Calculated properties

r2SCAN+rVV10 run on YCuAs (P63/mmc) finished: heat of formation = -1.0 eV atom⁻¹
PET-OMAD-S (machine-learned potential) run on Cu2HgSiSe4 (I-42m, no. 121) finished: volume = 22 Å^3/atom
PET-OMat-S (machine-learned potential) run on magnesium lead mercury sulfide Mg3Pb2HgS6 (P3m1, no. 156), using the Mg3Cd2HgS6 cell parameters (remark: without LO-TO splitting) finished: highest optical phonon frequency at Γ = 397 cm-1
PBEsol run on ditantalum pentoxide (Cmmm, no. 65) (remark: doubtful: two programs disagree under PBEsol) finished: static relative permittivity = 194; vs experimental value: Ta2O5 (phase not stated): static permittivity = 26 (approximate)